Computed values

Crystal	Symmetry	Method	Volume [Å³/atom]
Sn5SbAs6	Cm, no. 8	r2SCAN	26.1